Calculated properties

formula	functional	shortest bond from adsorbate Ru to surface Si [Å]	shortest bond from adsorbate Ru to surface Ru [Å]	shortest bond from adsorbate C to surface Ru [Å]	longest Ru-C bond length within the adsorbate [Å]	longest C-C bond length within the adsorbate [Å]
Ru(CH3C(CH2)C(CH2)CH2) adsorbed on Ru/Si-terminated CsCl-type RuSi(110)	rev-vdW-DF2	2.35	2.48	2.30	2.23	1.50